First-principles data

At the PBEsol level, a neutral vacancy on the Ba sublattice (site 2 of 2) in rhombohedral Ba2PtNi (space group R3m, #160) (28-atom cell, from the pure elements) shows a formation energy of 2.30 eV.
At the r²SCAN+SOC level, trigonal VWTaC3 (space group P3m1, #156) shows a volume of 10.2 Å³ per atom.